DFT results

MgAgAs-type TmAuSn; EV93; density of states within about 0.4 eV of the Fermi energy 1.990 states/eV per atom; spin polarization around the Fermi energy -77.88 %; largest single-site spin moment (m_max) 1.452 Bohr magnetons
Y8ZnTe4Se3 [R-3m], neutral Zn-on-Y antisite (next to 2 Se, 3 Te and 1 Zn), 32-atom cell; DFT (PBEsol); density of states within about 0.4 eV of the Fermi energy 0.438 states/eV per atom
orthorhombic Zr3InC [Cmcm], Ga-for-In substitution, on 1 of 6 sublattice sites; WC; density of states within about 0.4 eV of the Fermi energy 0.687 states/eV per atom
tetragonal Zr2CuAs4 [P-4m2], P-for-As substitution (site 1 of 3), on 1 of 16 sublattice sites; DFT (r2SCAN); density of states within about 0.4 eV of the Fermi energy 0.233 states/eV per atom